Simulation summary

Task: estimate the DFT-r2SCAN result for Ag$_{3}$GaLa [Cmcm].
Answer: resistivity times mean free path along worst axis 18.7 ×10⁻¹⁶ Ω m²

Task: estimate the r²SCAN+rVV10 result for Nb$_{3}$Se$_{6}$Sr [P6$_{3}$/mcm].
Answer: resistivity times mean free path along worst axis 107 ×10⁻¹⁶ Ω m²

Task: estimate the DFT-r2SCAN result for Sc2CoSn2 [C2/m].
Answer: resistivity times mean free path along worst axis 66.6 ×10⁻¹⁶ Ω m²

Task: estimate the DFT-r2SCAN result for intermetallic Tb₂Ni₂Sn [No. 71].
Answer: resistivity times mean free path along worst axis 22.1 ×10⁻¹⁶ Ω m²

Q: What does DFT-r2SCAN give for MnPd$_{15}$Ti$_{4}$ [P4/mmm]?
A: The resistivity times mean free path along worst axis is 48.6 ×10⁻¹⁶ Ω m² and the spin polarisation of current is 10 %.

Task: estimate the DFT-r2SCAN result for GeHf$_{3}$Ru$_{3}$Si$_{2}$ [P-62m].
Answer: resistivity times mean free path along worst axis 43.9 ×10⁻¹⁶ Ω m²

Task: estimate the DFT-r2SCAN result for Ga$_{4}$Zn$_{2}$Zr$_{3}$ [C2/m].
Answer: resistivity times mean free path along worst axis 39.8 ×10⁻¹⁶ Ω m²

Task: estimate the DFT-r2SCAN result for Al$_{5}$Mg$_{2}$Ti [I4/mmm].
Answer: resistivity times mean free path along worst axis 17.0 ×10⁻¹⁶ Ω m²

Q: What does DFT-r2SCAN give for NaPb$_{2}$Pt [Cmcm]?
A: The resistivity times mean free path along worst axis is 24.0 ×10⁻¹⁶ Ω m².

Task: estimate the r²SCAN+rVV10 result for Bi$_{3}$Ca$_{4}$F$_{2}$Sr$_{2}$ [I4/mmm].
Answer: resistivity times mean free path along worst axis 191 ×10⁻¹⁶ Ω m²

Q: What does DFT-r2SCAN give for YbRh$_{2}$Si$_{2}$ (ytterbium dirhodium disilicide) [I4/mmm]?
A: The resistivity times mean free path along worst axis is 18.1 ×10⁻¹⁶ Ω m² and the spin polarisation of current is 38 %.

Task: estimate the DFT-r2SCAN result for Al$_{8}$CaLa$_{3}$ [P3m1].
Answer: resistivity times mean free path along worst axis 23.8 ×10⁻¹⁶ Ω m²